Crystal & Symmetry & Theory & Remark & Formation energy [eV per atom] \\
\hline
AgSe$_2$NbO$_7$ & Cmcm, #63 & vdW-DF-cx & - & -1.2 \\
AlBNP & P-6m2, #187 & rVV10 & - & -0.5 \\
Pd$_2$NCl & P4$_2$, #77 & r²SCAN+rVV10 & doubtful: it includes the strain energy of another functional's geometry & 0.3 \\
HfNbCSi & R3m, #160 & LAK & doubtful: it includes the strain energy of another functional's geometry & -0.5 \\
As2SeTe2 & R3m & DFT (LDA) & doubtful: it includes the strain energy of another functional's geometry & 0.0 \\
Mo2CuNiAl8 & P4/mmm & SevenNet-l3i5 (machine-learned potential) & - & -0.2 \\
ordered Zn$_{0.5}$Cd$_{0.5}$Ga$_2$O$_4$ & F-43m, #216 & WC & doubtful: it includes the strain energy of another functional's geometry & -1.8 \\
RbLaBi & I4/mmm, #139 & MACE-MPA-0 (machine-learned potential) & - & -0.6 \\
PbCaZrTiO6 & F-43m & DFT (PBEsol) & doubtful: it includes the strain energy of another functional's geometry & -2.9 \\
W3Tc & Pm-3n & MACE-MPA-0 (machine-learned potential) & - & 0.1 \\
ZrHfN2 & P-6m2 & MACE-MPA-0 (machine-learned potential) & - & -1.7 \\
PbV$_3$O$_8$ & Cmmm, #65 & DFT (PBEsol) & - & -2.0 \\
Ge$_4$PbC$_3$ & P3m1, #156 & PET-OMAD-S (machine-learned potential) & - & 0.8 \\
In4BSc3N8 & P3m1 & revTPSS & - & -0.4 \\
CoPd3Si8 & Pmmm & r²SCAN+rVV10 & doubtful: it includes the strain energy of another functional's geometry & -0.2 \\
Pb$_3$SnRu$_2$O$_9$ & P4/mmm, #123 & DFT (PBEsol) & - & -1.1 \\
ordered Ge$_{0.25}$Sn$_{0.75}$S$_{1.75}$Te$_{0.25}$ & R3m, #160 & DFT (PBE) & - & -0.2 \\
Ta$_2$VO$_6$ & P-42$_1$m, #113 & DFT (PBE) & - & -2.7 \\
Cs$_6$AuCuO$_2$ & P-6m2, #187 & RPBE+D3 & doubtful: it includes the strain energy of another functional's geometry & -0.5 \\
RhCu & P-6m2, #187 & DFT (PBEsol) & - & 0.1 \\
Al$_3$PAsSb & Cm, #8 & DFT (PBE) & - & -0.4 \\
ordered AgI$_{0.5}$Br$_{0.5}$ & P4/mmm, #123 & LAK & - & -0.6 \\
TbNi2B2C & I4/mmm & DFT (PBEsol) & - & -0.6 \\
SnSSe & P-3m1 & r²SCAN+rVV10 & - & -0.5 \\